amorphous SiO2 with 4.1 OH per 100 Å² of surface, reaction O-H* + Hf(OtBu)4 → O-Hf(OtBu)3* + tBuOH (Hf(OtBu)4 = tetrakis(tert-butoxo)hafnium) at a full inhibitor layer of (dimethylamino)trimethylsilane (bound by SiMe3(NMe2) + H* → SiC3H9* + C2H7N; 2.8 per nm²), less one molecule per cell,, in-plane cell area 1.45 nm², pressure of the gas 10 Pa by transition-state theory on ωB97M-V//r²SCAN+rVV10 (remark: not checked against measurements; one patch of a glass that a learned potential made; the slab has a lower form; with estimated vibrations) -> log10(r_net / s⁻¹) per site at 150 °C, competing reactions neglected -0.3, log10(r_net / s⁻¹) per site at 250 °C, competing reactions neglected -1.4, log10(r_net / s⁻¹) per site at 350 °C, competing reactions neglected -2.2
low-density a-InGaZnO4 model with ρ = 5.53 g·cm⁻³, O atom (neighbours Ga at 1.83 Å (which has 4 O), Zn at 1.93 Å (4 O), Zn at 1.94 Å (4 O); 2.43 Å from the defect) at interstitial H (charge -1; as H on metal; nearest metals Ga at 1.6 Å, In at 2.5 Å, In at 2.5 Å, Zn at 2.6 Å and Ga at 2.6 Å) by LAK ΔSCF on r²SCAN geometries (remark: not checked against measurements; a learned potential made the glass; usually not the lowest form at this charge; without the cell's charged background, about 0.2 eV higher per unit of positive charge) -> oxygen 1s core-level binding energy minus its mean value in the film without defects -0.64 eV
N at the Σ9 symmetric tilt grain boundary with [1-10] tilt axis and (114) habit plane in fcc Cu, 1.08 nm² per solute atom by RPBE (remark: only its sign in r2SCAN was checked against measurements; the fracture surfaces are metastable) -> Rice-Wang strengthening energy per solute atom (positive = strengthening, negative = embrittling), solute in its most stable site on either fracture surface -0.97 eV
bare W(110) slab, reaction Si(OH)(OtBu)3 → C12H27O4Si* + H* (by C-H scission; Si(OH)(OtBu)3 = tris(tert-butoxy)(hydroxy)silane), supercell area of 1.13 nm² by r²SCAN+rVV10 (remark: this method missed its lab check on barriers; crowded by its periodic images) -> transition-state energy relative to the separated reactants -1.57 eV
reaction CpH* → (Cp)* + H* on Si-terminated TiSi(210) (axes b < c < a) by r²SCAN+rVV10//rev-vdW-DF2 (remark: the same calculation in rev-vdW-DF2 missed its lab check; the saddle is mainly another motion than the bond's breaking) -> forward activation barrier from the adsorbed reactant 0.37 eV, apparent activation energy relative to the gas-phase reactant -0.63 eV
gas-phase ligand exchange between MoO2F2 and Si2H6 to form MoH(O)2F and SiH3SiH2F by transition-state theory with Eckart tunneling on PW6B95-D3(BJ)//ωB97X-D3(BJ) (remark: not checked against measurements) -> common logarithm of the high-pressure limiting rate coefficient in cm³ molecule⁻¹ s⁻¹ at 100 °C -23.4, common logarithm of the high-pressure limiting rate coefficient in cm³ molecule⁻¹ s⁻¹ at 200 °C -21.4, common logarithm of the high-pressure limiting rate coefficient in cm³ molecule⁻¹ s⁻¹ at 300 °C -20.1, common logarithm of the high-pressure limiting rate coefficient in cm³ molecule⁻¹ s⁻¹ at 400 °C -19.2
polar orthorhombic (Pca21) Hf0.5Zr0.5O2 with Mg on 3.12% of the cation sites and compensating vacancies on 1.56% of the O sites, (111) film at +3% biaxial strain, one quasi-random Zr16Hf15MgO63 cell, single domain, axis 1 the long one and 3 along the polarization as counted from fluorite by r²SCAN+rVV10 (remark: not checked against measurements) -> substrate-clamped piezoelectric constant d33,f in the out-of-plane direction 3.42 pm/V
F diffusion along the bcc Mo Σ5[001](310) STGB by RPBE (remark: the same calculation in r2SCAN missed its lab check) -> energy of substitutional F relative to the lowest-energy F configuration there 0.70 eV, relative stability of the F interstitial (energy above the lowest-energy F state there) 0.00 eV
the aqueous cleavage of the Si-F bond of Si(SiH3)3-F (a cluster model of silicon after a halogen's etch) by acid hydrolysis with H3O⁺, 1 further explicit water, etchant at 1 mol/L, direct path with no adduct by DLPNO-CCSD(T)/CBS//B3LYP-D4 plus ωB97M-V/SMD solvation (remark: this method missed its lab check; the change with temperature is unreliable; rough, as its top isn't a saddle; with so few waters the separated reactants lie too high, so the etchant seems too reactive) -> log10 of the Eyring rate constant per bond (s⁻¹) at 80 °C and 1 M etchant -3.8, log10 of the Eyring rate constant per bond (s⁻¹) at 160 °C and 1 M etchant -2.0
reaction Co(tmeda)Cl2* + Al(N(CH3)2)2* → Co(tmeda)Cl* + Al(N(CH3)2)2Cl* on Al/Co-terminated CoAl(110), tmeda: tetramethylethylenediamine by harmonic transition-state theory on rev-vdW-DF2 (remark: this method missed its lab check on barriers; close to its periodic image, so may depend on the cell's size; only an estimate, as no saddle converged) -> log10 k_fwd (s⁻¹ per site, unit coverages) at 200 °C 5.3, log10 k_fwd (s⁻¹ per site, unit coverages) at 300 °C 6.4, log10 k_fwd (s⁻¹ per site, unit coverages) at 400 °C 7.2, common logarithm of the rate constant of the back reaction in s⁻¹ per site, at 300 °C and unit coverages -0.9
perovskite SrHfO3, (001) film at +1% biaxial strain, space group Pnma, pseudocubic axes a ≤ b, single domain at 0 K and fixed strain by LDA (remark: not checked against measurements) -> avg. static dielectric constant κ 29.6, static out-of-plane permittivity 27.6, static κ along the a axis 30.6, b-axis static dielectric constant 30.6, static dielectric tensor component εcc 27.6
the third transition state in the aqueous cleavage of the Sc-O bond of Sc(OH)F(H2O)-OSc(OH)2(H2O) (a cluster model of Sc2O3) by HCl, 3 further explicit waters, etchant at 1 mol/L, its parts already together, a path on which the metal first binds the new group; at this point: Sc-O breaks by B3LYP-D4/C-PCM -> Sc–O_LG distance (LG: leaving group) 3.203 Å, magnitude of the imaginary wavenumber 129 1/cm
gaseous AlCl(SMe), name: chloro(methanethiolato)aluminium by ωB97X-D3(BJ) -> distance between the aluminum and chlorine atoms 2.113 Å, distance between the aluminum and sulfur atoms 2.175 Å, Cl–Al–S valence angle 116 degrees
clean monoclinic HfO2(-111) surface after O-to-S exchange at 5.3 sites per nm², reaction O(surface) + 1/2 S2(g) → S(surface) + 1/2 O2(g), cell area 1.31 nm² by r²SCAN+rVV10 (remark: not checked against measurements) -> mean reaction energy between zero coverage and this coverage 1.80 eV
the sublimation In2(CH2SiMe3)4(OiPr)2(s) → In2(CH2SiMe3)4(OiPr)2(g) (CH2SiMe3 has SMILES C[Si](C)(C)[CH2-]), molecular crystal, space group P-1, 2 formula units per primitive cell by r²SCAN-D4//rev-vdW-DF2 (remark: the same calculation in rev-vdW-DF2 missed its lab check on differences between like compounds) -> static energy of sublimation ΔE_sub, phonons and molecular vibrations excluded 141.3 kJ/mol, ΔH_sub(298 K) estimated as ΔE_static − 2RT 136.3 kJ/mol, ΔE_disp (D4 part of the static sublimation energy) 106.6 kJ/mol
wurtzite GaN, Co substituting for Ga, μ_tot(q = +1) = 5 μB, μ_tot(q = 0) = 4 μB by HSE06 (remark: such barriers missed their lab check, and real ones can be far lower) -> classical hole capture barrier at charge 0 from the configuration coordinate diagram 0.06 eV, Marcus activation energy for hole capture by the defect in charge state 0 0.06 eV
gas-phase dissociative electron attachment e⁻ + ZnCl(OtBu) → Zn(OtBu) + Cl⁻ by B2GP-PLYP-D3(BJ)//ωB97X-D3(BJ) (remark: not checked against measurements) -> Eth (thermochemical, 0 K) 0.93 eV
a-Si3N4 with 4.3 NH2/nm² and 4.3 NH/nm², reaction benzotriazole → C6H4N3* + H* (by N-H scission, opening one of the surface's Si-N bonds), in-plane cell area 1.16 nm², pressure of the gas 10 Pa by transition-state theory on rev-vdW-DF2//r²SCAN+rVV10 (remark: this method missed its lab check on sticking probabilities; its edge-sharing tetrahedra may be unusually reactive; one patch of a glass that a learned potential made; the product can fall back, so it assumes a further step that takes 1 s; the slab has a lower form; with estimated vibrations) -> log10(r_net / s⁻¹) per site at 150 °C, competing reactions neglected -5.2, log10(r_net / s⁻¹) per site at 250 °C, competing reactions neglected -6.7, log10(r_net / s⁻¹) per site at 350 °C, competing reactions neglected -7.8, log10(r_net / s⁻¹) per site at 450 °C, competing reactions neglected -8.5
boron- and lanthanum-codoped wurtzite AlN, with 4.17% and 4.17% of cation sites occupied, respectively, stress-free, Al44B2La2N48 SQS supercell, one configuration, monodomain by r2SCAN (remark: not checked against measurements) -> piezoelectric modulus e33 1.52 C/m², piezoelectric modulus e31 -0.53 C/m², piezoelectric modulus e15 -0.36 C/m², effective piezoelectric stress coefficient e31,f of a clamped film -0.99 C/m²
monoclinic ZrO2, Zr-vacancy-assisted migration of Zr-site Hf, path: the lowest for long-range travel along one line, charge -4 by PBEsol (remark: a rival form or path lies close; not checked against measurements) -> lowest eigenvalue of the saddle-point elastic dipole tensor relative to the orientation-averaged ground state (positive for lattice expansion) -16.7 eV, second-largest eigenvalue of the migration dipole tensor P_sad − ⟨Pgs⟩, ground state averaged over its orientations, positive sign for dilation -0.1 eV, maximum eigenvalue of the elastic dipole difference P_saddle − ⟨Pgs⟩, with ⟨ ⟩ the average over orientations (positive = expansive) 3.8 eV
Nb_Ti in TiSi2(111) (C54 phase, Si-terminated, site depth 1.0 Å), lattice parameters a < b < c by rev-vdW-DF2 (remark: this method missed its lab check on pure metals; the clean surface is partly reconstructed) -> substitution energy of Nb for Ti relative to bulk Nb and bulk Ti 0.24 eV
rock salt TiN (Fm-3m), Zr substituting for Ti by RPBE (remark: not checked against measurements) -> defect relaxation volume 5.9 Å3, dE_f/dε for biaxial strain in the (001) plane, tension positive -148 meV/%, ∂E_form/∂ε for [100] uniaxial loading with free lateral relaxation, tensile strain positive -60 meV/%
gaseous HfCp(OMe)2⁻, singlet, anion of: (cyclopentadienyl)dimethoxohafnium by ωB97X-D3(BJ) (remark: more diffuse functions might bind the anion more; the ion is at best metastable) -> zero-point vibrational energy 4.478 eV
bare NiSi(010), in the setting Pnma, whose b is the shortest axis, F atom (in FSi; bonded to Si) of reacted SiF2 (split into FSi (on Ni and Si) and F (on Si)), coverage 0.89 per nm² by r²SCAN ΔSCF on r²SCAN+rVV10 geometries (remark: not checked against measurements; the thin slab distorts; the surface is metastable, as it has a lower form; other products may be lower) -> F 1s binding energy shift relative to F bonded to Si in gas-phase SiF2 (work function of the adsorbate-free surface added) -3.48 eV, F 1s initial-state shift vs. Si-bound F in SiF2(g), adsorbate-free surface work function added -0.59 eV, final-state component ΔE_final of the F 1s shift from F bonded to Si in SiF2 gas, after addition of the work function of the surface without adsorbate -2.89 eV